DFT results

cubic diamond (C), N–N defect pair (N_C–N_C), defect charge 0, local symmetry D3d
functional: r2SCAN
average distance between the other nitrogen atom of the defect pair and 3 neighboring carbon atoms: 1.445 Å
average N–C bond length over 3 bonds to one of the two N atoms in the defect: 1.445 Å
total spin magnetic moment: 0 μ_B